Calculated properties

Q: What does DFT (PBEsol) give for CoPt2NiSi2 (R3m)?
A: The near-Fermi-level density of states (DOS, window half-width ≈ 0.4 eV) is 0.439 states/eV per atom.

Task: estimate the DFT (PBEsol) result for the (010) surface of HfSiO4 (Cmmm) (9.8 Å film).
Answer: electron affinity (EA) 5.69 eV

Q: What does DFT (PBEsol) give for GaCo2LiO4 (C2/m, No. 12)?
A: The minimum optical phonon frequency ω_min at the Γ point (imaginary modes negative) is -88.93 cm-1.

Task: estimate the DFT (PBE) result for the (110) facet of B2 AgLi (6.7-Å-thick slab).
Answer: surface energy 0.62 J m-2

Q: What does DFT-LDA give for the (110) surface of TaNb3 (Fm-3m) (11.6 Å film) (remark: doubtful)?
A: The near-Fermi-level density of states (DOS, window half-width ≈ 0.2 eV) is 1.325 states/eV per atom.

Q: What does DFT (PBEsol) give for a neutral O_{i} center in zeta-Fe2N-type W2C (24-atom supercell, W-rich conditions)?
A: The formation energy is 0.16 eV.

Task: estimate the DFT (PBE) result for the (010) facet of NbTa2CN2 (Amm2, No. 38) (13.8-Å-thick slab).
Answer: surface energy 3.11 J m-2

Task: estimate the DFT (PBEsol) result for a neutral Al_{As} center (next to 2 Al and 2 Ga) in AlGaIn2As4 (Pmm2, No. 25) (32-atom simulation cell).
Answer: mean radial displacement of the defect's first coordination shell (positive outward) 0.059 Å and displacement d_max of the most displaced host atom 0.139 Å

Task: estimate the DFT (PBE) result for Sc2GeSiO7 (Cm, No. 8).
Answer: volume 12.3 Å³/atom

Task: estimate the DFT (PBE) result for a P_{C} center in ordered Zr0.5Ti0.5C (R-3m, No. 166) (x_P = 7.14%).
Answer: near-Fermi-level density of states (DOS, window half-width ≈ 0.4 eV) 0.188 states/eV per atom

Q: What does PBE0 give for a P_{C} center in beta-SiC (site fraction 1/16) (remark: doubtful)?
A: The total spin moment per cell is 0.250 μB and the maximum spin magnetic moment on a single atom is 0.004 μB.

Q: What does DFT-LDA give for a 2D form of MgP2SnS6 (C2, No. 5) (layer number N = 1)?
A: The electron affinity (EA) is 3.99 eV.

Q: What does HSE03 give for the (001) facet of rock salt AgCl (8.2-Å-thick slab)?
A: The computed bandgap energy is 2.30 eV.
In experiments on bulk AgCl (Fm-3m), the band gap is 3.2 eV (indirect).

Task: estimate the rev-vdW-DF2 result for Mn2P2As3Br3 (P31m, No. 157).
Answer: volume 22.5 Å³/atom

Q: What does r2SCAN meta-GGA give for an As_{Te} center in wurtzite CdTe (P6_3mc, No. 186) (site fraction 1/18) (remark: doubtful: it includes the strain energy of another functional's geometry)?
A: The substitutional energy is 1.63 eV.

Task: estimate the DFT (PBEsol) result for a neutral V_{C} center in Ti2CN (R-3m, No. 166) (28-atom simulation cell).
Answer: near-Fermi-level density of states (DOS, window half-width ≈ 0.4 eV) 0.321 states/eV per atom

Task: estimate the DFT (PBEsol) result for the (010) facet of Au2Ag (Immm, No. 71) (8.2-Å-thick slab).
Answer: avg. NN distance r_NN 2.837 Å, separation of the film's two opposite outermost atomic planes 6.060 Å and minimum nearest-neighbour distance 2.820 Å

Q: What does r2SCAN meta-GGA give for the (0001) surface of Ti3Pb (P63/mmc) (4.7 Å film)?
A: The near-Fermi-level density of states (DOS, window half-width ≈ 0.2 eV) is 1.910 states/eV per atom.

Q: What does PET-OMat-S+D3(BJ) (machine-learned potential) give for a 2D form of ordered In0.5Ga0.5Se (P6_3mc, No. 186) (2-layer stack)?
A: The cleavage energy is 0.31 J m-2.

Q: What does rSCAN give for spinel CdCr2Se4 (Fd-3m)?
A: The maximum spin magnetic moment on a single atom is 3.125 μB.

Q: What does SevenNet-0 (machine-learned potential) give for a neutral V_{Nb} center in Mo3W3Nb (R3m, No. 160) (28-atom simulation cell, with respect to the elemental phases)?
A: The formation energy is 3.02 eV.

Task: estimate the SevenNet-0 (machine-learned potential) result for a 2D form of Sn3ZrHf2Se12.
Answer: mixing enthalpy ΔH_mix with respect to HfSnSe4 and ZrSnSe4 in the same 2D structure 0.124 meV per atom

Q: What does DFT (PBEsol) give for the (11-20) facet of AlInNSb (P3m1, No. 156) (3.9-Å-thick slab)?
A: The avg. NN distance r_NN is 2.069 Å, the separation of the film's two opposite outermost atomic planes is 3.289 Å and the minimum nearest-neighbour distance is 1.787 Å.

Q: What does DFT-LDA give for the (010) facet of TiSiN2O (Cc, No. 9) (5.8-Å-thick slab)?
A: The VBM depth below vacuum is 5.56 eV.